ZnSr₂O₂Cl₂ (I4/mmm); r²SCAN, quasi-harmonic to first order; mean linear thermal expansion at 300 K by r2SCAN 19.4 10⁻⁶/K; mean Grüneisen parameter at 300 K by r2SCAN 1.54; thermal pressure coefficient at 300 K by r2SCAN 3.19 MPa/K; thermal expansion along a at 300 K by r2SCAN 14.5 10⁻⁶/K; thermal expansion along b at 300 K by r2SCAN 14.5 10⁻⁶/K; thermal expansion along c at 300 K by r2SCAN 29.3 10⁻⁶/K
stibiocolumbite (NbSbO₄); r²SCAN+rVV10; density 5.77 g/cm³; energy above competing phases -36 meV/atom; cohesive energy 5.84 eV/atom; vs lab value: density 5.68 g/cm³ (stibiocolumbite, calculated from unit cell, X-ray)
HgZnS2 (I-42d); HSE06; calculated band gap 1.66 eV
InNa₃Br₆ (P-31c); r²SCAN+rVV10; energy of formation -1.47 eV/atom
MnTiSb₂ (P-3m1); r2SCAN; density 6.59 g/cm³; energy above competing phases -13 meV/atom; cohesive energy 3.66 eV/atom; states at Fermi level 0.44 per eV per atom
Hf4Re3Be5 (P63/mmc); r2SCAN; energy of formation -0.23 eV/atom
IrAsTe (Pca21); r²SCAN+rVV10; calculated least direct gap 1.49 eV
Mg₃Na₂C₉Cl₈ (P-3m1); r²SCAN+rVV10; energy of formation -1.27 eV/atom